Calculated properties

| Crystal | System | Theory | Energy relative to the unstrained cell [meV/atom] | Uniaxial stress, positive in tension [GPa] |
|---|---|---|---|---|
| tetragonal chalcocite (copper(I) sulfide) | +1% [110] uniaxial strain, lateral dimensions fixed | PBEsol | 0.698 | 1.576 |